| crystal | space group | case | functional | lattice thermal conductivity [W/(m K)] | isotopically pure lattice thermal conductivity [W/(m K)] | lattice thermal conductivity in 100 nm grains [W/(m K)] | lattice thermal diffusivity [mm²/s] | isochoric heat capacity [MJ/(m³ K)] | heat capacity weighted anharmonic linewidth percent of frequency |
|---|---|---|---|---|---|---|---|---|---|
| CuAl2AsSe2 | I-4m2 | at a temperature of 600 K | r2SCAN | 3.6 | 3.6 | 2.3 | 2.0 | 1.83 | 3.5 |
| CoPO4 | Pnma | at 300 K | r2SCAN+U | 6.8 | 6.8 | 4.6 | 2.7 | 2.46 | 2.0 |